First-principles data

rhombohedral KTl2AsCl6 (R-3); r2SCAN+rVV10; energy separation between the two highest valence bands 0.43 eV
trigonal AlSnAsO6 (P-31c); r²SCAN; energy separation between the two highest valence bands 0.01 eV
monoclinic LaAg2Cl5 (C2/c); r2SCAN+rVV10; energy separation between the two highest valence bands 0.08 eV
monoclinic C11H20Cl3NO3 (P21); r2SCAN+rVV10; energy separation between the two highest valence bands 0.00 eV
monoclinic ordered LiTe0.5S1.5 (P21/c); r²SCAN; energy separation between the two highest valence bands 0.24 eV
hexagonal Na3Ba3Sb2As (P-62m); r2SCAN+rVV10; energy separation between the two highest valence bands 0.30 eV
tetragonal TiO2 (I4/mmm); r²SCAN; energy separation between the two highest valence bands 0.47 eV
triclinic Ba8Bi4O17 (P1); r²SCAN; energy separation between the two highest valence bands 0.83 eV
triclinic TaP4S6Cl5 (P-1); r2SCAN+rVV10; energy separation between the two highest valence bands 0.00 eV
triclinic K2In2B2P4O16(OH)2 (P-1); r²SCAN; energy separation between the two highest valence bands 0.02 eV
tetragonal BaSr2PbF8 (I4/mmm); r²SCAN; energy separation between the two highest valence bands 1.34 eV
rhombohedral CdAlAsSe (R3m); r2SCAN+rVV10; energy separation between the two highest valence bands 0.00 eV
tetragonal KPmTe4 (P4/nbm); r2SCAN+rVV10; energy separation between the two highest valence bands 0.71 eV
ZnTeO3 (P21/c); r²SCAN; energy separation between the two highest valence bands 0.00 eV
hexagonal CsGa3(SeO3)2F6 (P63mc); r²SCAN; energy separation between the two highest valence bands 0.00 eV
tetragonal NaAlH4 (I41/a); r²SCAN; energy separation between the two highest valence bands 0.00 eV
orthorhombic K3Mg2Br7 (Cmmm); r2SCAN+rVV10; energy separation between the two highest valence bands 0.03 eV
rhombohedral ordered Ga0.5Al1.5O3 (R-3); r²SCAN; energy separation between the two highest valence bands 0.00 eV
Cs2SiOSe2 (C2/m); r2SCAN+rVV10; energy separation between the two highest valence bands 0.00 eV
BaBiAsO6 (P312); r²SCAN; energy separation between the two highest valence bands 0.00 eV
monoclinic C10H20Br2GeS4 (P2/c); r2SCAN+rVV10; energy separation between the two highest valence bands 0.00 eV
tetragonal CsSrBi (P4/nmm); r2SCAN+rVV10; energy separation between the two highest valence bands 0.00 eV
cubic Sr2PdHfO6 (Fm-3m); r²SCAN; energy separation between the two highest valence bands 0.00 eV
triclinic SmMoO4Br (P-1); r²SCAN; energy separation between the two highest valence bands 0.60 eV